r2SCAN+rVV10 gives CsTl2PBr6 (space group R3m) an electric field gradient V_zz at Cs of 6.46 ×10²¹ V/m², a η_Q(Cs) of 0.00, a magnitude of C_Q(Cs) of 0.535 MHz, a highest Cs NQR frequency of 0.115 MHz, an electric field gradient V_zz at P of -1.51 ×10²¹ V/m² and a η_Q(P) of 0.00.
r²SCAN gives tetragonal Ti2TaCo (space group #123) an electric field gradient V_zz at Ti of 0.31 ×10²¹ V/m², a η_Q(Ti) of 0.00, a magnitude of C_Q(Ti) of 1.86 MHz, a highest Ti NQR frequency of 0.398 MHz, an electric field gradient V_zz at Ta of 0.97 ×10²¹ V/m² and a η_Q(Ta) of 0.00.
HSE gives monoclinic SrFe2(PO4)2 (space group #14) a theoretical E_gap of 4.02 eV.
r²SCAN gives tetragonal Sc2Pt2In (space group #127) a DOS at the Fermi level (SOC included) of 0.54 per eV per atom.
r²SCAN predicts that La3CoInS7 (space group P63) has a largest spin magnetic moment in an atom-centered sphere of 2.47 μ_B and an E(best non-AM order) − E(best AM order) of -9.1 meV per magnetic atom.
r2SCAN+U predicts that monoclinic MnGa2O4 (space group #12) has an effective mass of electrons along the crystallographic c axis of 0.29 m_0, a m_e* along b of 0.30 m_0 and an electron effective mass perpendicular to the bc plane of 0.34 m_0.
r²SCAN predicts that CrPdPt6 (space group P4/mmm) has an electric field gradient V_zz at Cr of 1.97 ×10²¹ V/m², a η_Q(Cr) of 0.00, a magnitude of C_Q(Cr) of 7.13 MHz, a highest Cr NQR frequency of 3.57 MHz, an electric field gradient V_zz at Pd of -2.49 ×10²¹ V/m² and a η_Q(Pd) of 0.00.
r²SCAN gives orthorhombic WCo5Pt6 (space group #65) a plasma energy of 3.70 eV, a Fermi velocity v_F (rms) of 3.75 ×10⁵ m/s, a ρ_0λ product of 15.4 ×10⁻¹⁶ Ω m², a smallest principal plasma frequency of 3.54 eV, a maximum plasma frequency of 3.81 eV and a resistivity–mean free path product along the best axis of 14.7 ×10⁻¹⁶ Ω m².
HSE gives AuSbS (space group P213) a theoretical E_gap of 0.00 eV.
r2SCAN+rVV10 gives monoclinic C9H7NO2 (space group #4) an E_hull of 189 meV per atom, a crystal binding energy relative to isolated atoms of 5.29 eV per atom and a ρ_calc of 1.52 g/cm³.
r2SCAN+rVV10 predicts that monoclinic SrPb2O2Te (space group #11) has an E_hull of 0.0 meV per atom, a crystal binding energy relative to isolated atoms of 4.34 eV per atom, a ρ_calc of 7.48 g/cm³ and a spin-orbit-corrected formation energy per atom of -1.548 eV per atom.
r²SCAN predicts that trigonal SrZnSnF6 (space group #149) has a theoretical lowest direct bandgap including spin-orbit interaction of 4.16 eV.
r2SCAN+rVV10 gives monoclinic Cs3NdDy2Te6 (space group #12) a m_e* along b of 0.41 m_0, an electron mass parallel to the a-axis of 0.41 m_0 and an electron effective mass perpendicular to the ab plane of 0.61 m_0.
r²SCAN gives tetragonal TiNb4Mo5 (space group #123) a modulus of rigidity (G) of 56.8 GPa, a Young's modulus of 157 GPa, a Poisson's ratio of 0.38, a ρ_calc of 9.07 g/cm³, a bulk modulus −V(∂P/∂V) of 214 GPa and a universal anisotropy factor A_U of 1.3.
r2SCAN+U predicts that FeAl(BO3)2 (space group R-3) has a modulus of rigidity (G) of 124 GPa, a Young's modulus of 312 GPa, a Poisson's ratio of 0.25, a ρ_calc of 3.93 g/cm³, a bulk modulus −V(∂P/∂V) of 205 GPa and a universal anisotropy factor A_U of 0.52.
r²SCAN predicts that hexagonal Pd6AuSb (space group #187) has a R(450 nm) of 54 %, a R(550 nm) of 58 %, a R(633 nm) of 60 % and a R(650 nm) of 61 %.
r2SCAN+U predicts that Li4FeVTe2O12 (space group P1) has an unsigned on-site spin magnetic moment (Fe, w/ SOC) of 3.96 μ_B.
r2SCAN+U predicts that tetragonal Ta2VO6 (space group #136) has an unsigned on-site spin magnetic moment (V, w/ SOC) of 2.15 μ_B.
r²SCAN predicts that orthorhombic YTaON2 (space group #62) has an electron mass parallel to the a-axis of 0.22 m_0, an effective mass of electrons along the crystallographic c axis of 0.45 m_0 and a m_e* along b of 1.1 m_0.
r2SCAN+rVV10 gives tetragonal AgPb4O4Cl (space group #85) a valence-band hole effective mass within the ab plane of 2.1 m_0 and a hole eff. mass (c direction) of 0.40 m_0.
r2SCAN+rVV10 gives BaSrZnS3 (space group Pnma) a ΔE_f of -1.98 eV per atom.
r²SCAN gives cubic SrScMg4 (space group #216) an electric field gradient V_zz at Sr of 0.00 ×10²¹ V/m², an electric field gradient V_zz at Sc of 0.00 ×10²¹ V/m², an electric field gradient V_zz at Mg of 0.17 ×10²¹ V/m², a η_Q(Mg) of 0.00, a magnitude of C_Q(Mg) of 0.802 MHz and a highest Mg NQR frequency of 0.241 MHz.
r2SCAN+rVV10 gives monoclinic Ba2HgSbP (space group #11) an electron effective mass of 0.57 m_0.
r2SCAN shifted to the HSE06 gap gives rhombohedral RbCrSe2 (space group #160) a theoretical absorption onset relative to the band gap of 0.51 eV, a direct-transition absorption onset at α = 10 × 10⁴ cm⁻¹ of 2.37 eV, an α_direct at λ = 589 nm of 0.00 per μm and a η_max of an ideal 0.5 μm thick solar cell (direct transitions only) of 14.0 %.
r²SCAN predicts that CrMnRh6 (space group P4/mmm) has a ΔE_f of -0.18 eV per atom.
r²SCAN predicts that tetragonal MnPd12Au3 (space group #123) has a μ_Mn of 4.19 μ_B.
HSE predicts that Sr2RhPaO6 (space group Fm-3m) has a theoretical direct band gap of 3.96 eV, a theoretical energy gap including spin-orbit interaction of 3.87 eV and a theoretical lowest direct bandgap including spin-orbit interaction of 3.89 eV.
r²SCAN gives trigonal SrZnIO6 (space group #149) a net magnetic moment μ of 0.11 Bohr magnetons per atom.
r²SCAN predicts that monoclinic Ca2Mn2C2N (space group #12) has a magnitude of C_Q(N) of 0.545 MHz and a highest N NQR frequency of 0.503 MHz.
r²SCAN gives tetragonal La2NiPd3Sn4 (space group #115) a CIELAB lightness of 76, a CIE 1976 a* coordinate of 1, a b* of 14 and a CIELAB chroma C* of 14.
r²SCAN gives tetragonal ScMgRuPd (space group #99) a λ_dip (reflectance) of 480 nm and a reflectance at the dip minimum of 42 %.
r²SCAN predicts that Nb3CrMn8 (space group Cm) has an average Bader charge of Nb of 0.65 e, an average Bader charge of Cr of 0.40 e and an average Bader charge of Mn of -0.29 e.